Simulation summary

formula  method  remark  theoretical Tauc gap [eV]  refractive index at 633 nm
amorphous Hf48Si22Al21La9 oxide  r2SCAN+U with HSE06's shift  a learned potential made the glass  5.859  1.877